First-principles data

LiTiSiO4 (C2221) (no spin) was studied in HSE06, where its computed band gap equals 1.72 eV.
tetragonal lutetium nickel arsenide (LuNi₄As₂) (P4₂/mnm) was studied in r2SCAN, where its computed band gap equals 0.00 eV.
orthorhombic Ir₂SiO₆ (Cmmm) was studied in HSE06, where its computed band gap equals 0.00 eV.
La2GeSi3 (Imm2) was studied in r2SCAN, where its computed band gap equals 0.00 eV.
Within HSE06, triclinic Al₂MgSi₁₀O₂₄ (P1) is found to have a computed band gap of 6.17 eV.
orthorhombic lead tantalum fluoride (Pb₃TaF₁₁) (Cmcm) was studied in HSE06, where its computed band gap equals 6.44 eV.
tetragonal thallium gallium diselenide (TlGaSe₂) (P4̄m2) was studied in HSE06, where its computed band gap equals 0.42 eV. In experiments on TlGaSe2 (C2/c), the band gap is 1.93 eV.
monoclinic calcium technetium oxide (Ca₅Tc₆O₂₄) (C2) was studied in r2SCAN, where its computed band gap equals 0.00 eV.